Computed values

[DFT (r2SCAN)] LaCu (space group Cmcm): magnetic moment = 0.08 μB/atom
[r2SCAN+U+rVV10] Br2IMnRb (space group P21/m, no. 11): magnetic moment = 0.00 μB/atom
[DFT (r2SCAN)] Fe2Co4Zn2C (iron cobalt zinc carbide) (space group I4/mmm, no. 139): magnetic moment = 1.12 μB/atom
[r2SCAN+rVV10] Rb2NaCuCl6 (rubidium sodium copper chloride) (space group Fm-3m, no. 225): magnetic moment = 0.00 μB/atom
[DFT (r2SCAN)] SrCu3O4 (strontium copper oxide) (space group Cmmm, no. 65): magnetic moment = 0.00 μB/atom
[r2SCAN+U] PaNbVO6 (protactinium niobium vanadium oxide) (space group P-31c, no. 163): magnetic moment = 0.00 μB/atom
[DFT (r2SCAN)] InMoO6Sb (space group P42nm, no. 102): magnetic moment = 0.00 μB/atom
[r2SCAN+U+rVV10] MgCoCl4·8H2O (space group P-1, no. 2): magnetic moment = 0.00 μB/atom
[DFT (r2SCAN)] As3Ca5O14 (space group P63/m, no. 176): magnetic moment = 0.05 μB/atom
[DFT (r2SCAN)] intermetallic Zr3Co3Ga (space group Cmcm, no. 63): magnetic moment = 0.00 μB/atom
[DFT (r2SCAN)] La2NbRh3As4 (space group P-4m2): magnetic moment = 0.09 μB/atom
[DFT (r2SCAN)] Eu2CdTl (space group Fm-3m): magnetic moment = 0.00 μB/atom
[r2SCAN+U] Cs7Fe4F15 (space group P21/c): magnetic moment = 0.00 μB/atom
[r2SCAN+U+rVV10] TlNiInCl6 (thallium nickel indium chloride) (space group P312, no. 149): magnetic moment = 0.00 μB/atom
[r2SCAN+rVV10] NaMnUSe4 (space group Imma): magnetic moment = 0.86 μB/atom
[DFT (r2SCAN)] Ni2VS4 (nickel vanadium sulfide) (space group Imma, no. 74): magnetic moment = 0.16 μB/atom
[r2SCAN+rVV10] BaUI6 (space group Cc): magnetic moment = 0.25 μB/atom
[DFT (r2SCAN)] K3Pd2O4 (potassium palladium oxide) (space group Cmcm, no. 63): magnetic moment = 0.11 μB/atom
[DFT (r2SCAN)] Cs4NpF10 (cesium neptunium fluoride) (space group I4/m, no. 87): magnetic moment = 0.00 μB/atom
[r2SCAN+U] FLi2MnO2 (space group P-1, no. 2): magnetic moment = 0.00 μB/atom
[r2SCAN+U] Ca4Mn3TiO10 (calcium manganese titanium oxide) (space group P1, no. 1): magnetic moment = 0.44 μB/atom
[DFT (r2SCAN)] CeAuSi (cerium gold silicide) (space group P-6m2, no. 187): magnetic moment = 0.39 μB/atom
[DFT (r2SCAN)] KSrPtO3 (potassium strontium platinum oxide) (space group C2/m, no. 12): magnetic moment = 0.00 μB/atom
[DFT (r2SCAN)] intermetallic Sc2CoRu3 (space group R-3m, no. 166): magnetic moment = 0.15 μB/atom
[DFT (r2SCAN)] intermetallic MgHf2Mn (space group P4/mmm, no. 123): magnetic moment = 0.00 μB/atom
[DFT (r2SCAN)] BrClEu2O2Zn (space group I4mm, no. 107): magnetic moment = 2.00 μB/atom
[DFT (r2SCAN)] intermetallic V5Mn6Al (space group Immm, no. 71): magnetic moment = 0.34 μB/atom
[r2SCAN+rVV10] intermetallic Sr3CaBi2 (space group Ibam, no. 72): magnetic moment = 0.00 μB/atom
[DFT (r2SCAN)] BaSr2CuF8 (barium strontium copper fluoride) (space group P-1, no. 2): magnetic moment = 0.08 μB/atom
[r2SCAN+U] Ba2Cu2Fe2La2O11 (space group P4mm, no. 99): magnetic moment = 0.32 μB/atom
[DFT (r2SCAN)] Hf2VPtN (hafnium vanadium platinum nitride) (space group P4/mmm, no. 123): magnetic moment = 0.00 μB/atom
[DFT (r2SCAN)] intermetallic Sc6CoZn5 (space group Cmmm, no. 65): magnetic moment = 0.00 μB/atom